formula  space group  system  functional  remark  result
Cs2ZrBr3I3  R3m  +3% biaxial strain in the (0001) plane  DFT (PBEsol)  -  computed band gap 2.00 eV
TaNb₃Se₈  P2/m  -  PW91  doubtful: it includes the strain energy of another functional's geometry  formation energy -0.64 eV/atom
Ga₂Al₂P₃As  Pm  -  PBE+D3(BJ)  -  computed band gap 1.29 eV
ZrPtNi₂Si₄  Pm  -  DFT (PBEsol)  -  formation energy -0.60 eV/atom